LaNiSn3 (I4mm); r2SCAN; formation energy from the elements: -0.53 eV atom⁻¹
GeO12V5 (Cmmm); r2SCAN; formation energy from the elements: -2.48 eV atom⁻¹
LiNb2Se4 (Pnnm); r2SCAN+rVV10; formation energy from the elements: -1.17 eV atom⁻¹
B6BaCo12 (R-3m); r2SCAN; formation energy from the elements: -0.13 eV atom⁻¹
O6Pb2SrTe (R-3); r2SCAN; formation energy from the elements: -1.69 eV atom⁻¹
O11S3Sc2 (Cc); r2SCAN; formation energy from the elements: -2.21 eV atom⁻¹
RbTlS (P63/mmc); HSEsol; formation energy from the elements: -0.62 eV atom⁻¹
Mn24Na5O48 (P4/m); r2SCAN+U; formation energy from the elements: -1.92 eV atom⁻¹